Computed values

Q: What does r²SCAN give for Sn substituting for Al (next to 4 P) in Al4P3As (space group P-4m2) (1 in 16) (remark: doubtful)?
A: The substitution energy is 2.30 eV.

Task: estimate the HSE result for an In_{Al} center in Ta2NiAl3 (space group R-3m, no. 166) (1 of 12 replaced).
Answer: substitution energy 1.60 eV

Task: estimate the GGA-PBEsol result for a Nb_{Cu} center (site 2 of 2) in Cu3AsSe4 (space group I-42m, no. 121) (1 of 15 replaced).
Answer: substitution energy -0.44 eV

Q: What does GGA-PBEsol give for Cd substituting for Al in In2AlAs3 (space group Cm) (1 in 5) (remark: doubtful)?
A: The substitution energy is 1.20 eV.

Task: estimate the vdW-DF3-opt2 result for In substituting for Ge in TaNb2Ge2 (space group P4/mbm) (1 in 12) (remark: doubtful: it includes the strain energy of another functional's geometry).
Answer: substitution energy 1.69 eV

Task: estimate the GGA-PBEsol result for an As_{P} center in CaIrNiP2 (space group I-4m2, no. 119) (1 of 10 replaced).
Answer: substitution energy 0.67 eV

Q: What does HSE give for a Pt_{B} center in AgBC4N4 (space group P-43m, no. 215) (1 of 4 replaced) (remark: doubtful: it includes the strain energy of another functional's geometry)?
A: The substitution energy is 3.57 eV.

Task: estimate the LDA result for a Cl_{O} center (site 6 of 7) in K3Na3Nb8P5O35 (space group R32, no. 155) (1 of 35 replaced) (remark: doubtful: it includes the strain energy of another functional's geometry).
Answer: substitution energy 3.82 eV

Task: estimate the r²SCAN+SOC result for a Ta_{Nb} center in YNb2Pd9 (space group P4/mmm, no. 123) (1 of 8 replaced) (remark: doubtful: it includes the strain energy of another functional's geometry).
Answer: substitution energy -0.16 eV

Q: What does SevenNet-l3i5 (machine-learned potential) give for a Si_{Ga} center (4-fold site) in Ga2Al4N3P3 (space group Cm, no. 8) (1 of 4 replaced)?
A: The substitution energy is -0.28 eV.

Q: What does HSE give for a Cd_{Si} center in pyrite-type SiN2 (1 of 16 replaced) (remark: doubtful)?
A: The substitution energy is 9.23 eV.

Task: estimate the PET-OMat-S (machine-learned potential) result for Zr substituting for Yb in YbPdPb (space group P-62m) (1 in 9).
Answer: substitution energy 0.97 eV

Task: estimate the vdW-DF-C09 result for Sn substituting for Sb in SrCu2AsSb (space group P4/nmm) (1 in 8) (remark: doubtful: it includes the strain energy of another functional's geometry).
Answer: substitution energy 0.45 eV

Task: estimate the r²SCAN result for an As_{P} center (next to 3 Cu and 6 Mn) in La2Cu9Mn3P7 (space group P-6, no. 174) (1 of 14 replaced) (remark: not the ground state).
Answer: substitution energy 0.33 eV

Q: What does PET-MAD-S 1.6 (machine-learned potential) give for a Cl_{Te} center in La3Te4 (space group I-43d, no. 220) (1 of 16 replaced)?
A: The substitution energy is -0.31 eV.

Q: What does HSE give for an In_{Sn} center in ordered Ti2CGe0.5Sn0.5 (space group P-6m2, no. 187) (1 of 4 replaced)?
A: The substitution energy is -0.08 eV.